Q: What does r²SCAN+rVV10 give for a free-standing (112) slab of tetragonal (P42/nmc) HfO2 with 7 cation layers (3.6 x 3.6 x 5.2 Å reference cell for hkl, uncovered surfaces) (remark: this method missed its lab check; the film left that phase as it relaxed, and what it became depends on the search)?
A: The cation layer 1–2 spacing change vs. bulk (layer 1 on the higher-E_vac side) is -18.4 %, the cation layer 2–3 spacing change vs. bulk (layer 1 on the higher-E_vac side) is 14.9 %, the cation layer 3–4 spacing change vs. bulk (layer 1 on the higher-E_vac side) is 0.4 %, the cation layer 4–5 spacing change vs. bulk (layer 1 on the higher-E_vac side) is -5.3 %, the cation layer 5–6 spacing change vs. bulk (layer 1 on the higher-E_vac side) is 16.6 % and the cation layer 6–7 spacing change vs. bulk (layer 1 on the higher-E_vac side) is -19.5 %.

Q: What does r²SCAN+rVV10 give for a cubic-derived (Fm-3m) ZrO2 (111) film with 2 layers of metal ions and vacuum on both sides (symmetry-restricted, without adsorbates) (remark: this method missed its lab check; keeps its phase only while its symmetry is held)?
A: The cation interlayer relaxation Δd_1,2 vs. bulk (counted from the surface inward, top and bottom averaged) is -2.9 %.

Q: What does r²SCAN+rVV10 give for a slab model of the orthorhombic Pca21 Hf0.5Zr0.5O2 (011) surface (free-standing, 8 cation layers) (polar axis c, Hf and Zr in alternate planes, at +3% biaxial strain, with 1 × (OH⁻ added on the positive face and H⁺ added on the negative face) per 40 Å² cell) (remark: not checked against measurements)?
A: The cation interlayer relaxation Δd_1,2 vs. bulk (counted from the P+ surface) is -23.8 %, the cation interlayer relaxation Δd_2,3 vs. bulk (counted from the P+ surface) is 11.6 %, the cation interlayer relaxation Δd_3,4 vs. bulk (counted from the P+ surface) is -4.2 %, the cation interlayer relaxation Δd_4,5 vs. bulk (counted from the P+ surface) is 4.1 %, the cation interlayer relaxation Δd_5,6 vs. bulk (counted from the P+ surface) is -4.3 % and the cation interlayer relaxation Δd_6,7 vs. bulk (counted from the P+ surface) is 6.9 %.